DFT results

Task: estimate the LAK on r2SCAN geometries result for an O atom (neighbours Zn at 1.98 Å (which has 5 O), Zn at 1.99 Å (5 O), In at 2.09 Å (6 O), In at 2.40 Å (5 O); 2.6 Å from the defect) at an O vacancy holding one H (charge -1; as H on metal; the missing O was bonded to 1 In and 2 Ga; nearest metals Ga at 1.7 Å, Ga at 1.8 Å, In at 2.4 Å, Zn at 2.8 Å and Zn at 3.2 Å) in InGaZnO4 in the amorphous phase (remark: such values missed their lab check; a learned potential made the glass; metals trap two of the electrons, and in HSE06 such forms are almost never as stable as charge +1).
Answer: ¹⁷O quadrupolar coupling constant C_Q 2.19 MHz and EFG asymmetry parameter η 0.76

Task: estimate the r2SCAN with semicore states result for an O atom (bonded to 2 In, 1 Ga and 2 Zn at 1.89 to 2.50 Å) in amorphous InGaZnO_x (In/Ga/Zn molar ratio 2/1/3) (quenched sample no. 5, free of defects) (remark: such values missed their lab check; a learned potential made the glass).
Answer: ¹⁷O quadrupolar coupling constant C_Q 0.90 MHz